Simulation summary

crystal, symmetry, case, functional, remark, electron effective mass [m0], lab value
VNa₂CsO₄, I4̄2m, -, HSE06, -, 1.58, -
Sr₂Ba₂NaB₃N₆, Fmmm, cell parameters taken from NaSr₂Pb₂B₃N₆, r²SCAN, -, 0.40, -
TiZrSr₂O₆, C2/m, -, HSE06, -, 0.68, -
β-cristobalite SiO₂, I4̄2d, +2.4% biaxial strain parallel to (100), optB88-vdW, -, 0.58, "SiO2 (amorphous): electron mass 0.5 m_e (film, tunnelling effective mass, thermally grown thin oxide, Fowler-Nordheim tunnelling)"
NaLiRaSnTe4, I-4, -, r²SCAN, -, 0.44, -
CaB₂S₄, I4/m, -, MS2, -, 0.54, -
Ag₂POF₅, Imm2, cell parameters taken from Ag₂AsOF₅, SOGGA, -, 0.58, -
Al₃Ga₂InAs₆, P3m1, -, r2SCAN+D3(BJ), -, 0.16, -
InB₃N₄, Amm2, +0.75% biaxial strain parallel to (010), TPSS, doubtful, 0.31, -
AgGdOS, P4/nmm, cell parameters taken from GdAgOSe, HSE06, -, 0.29, -
InGa7Se5S3, P3m1, at 1.5 GPa, rev-vdW-DF2, -, 0.13, -
sanmartinite (WZnO₄), -, cell parameters taken from MnWO₄, WC, -, 1.45, -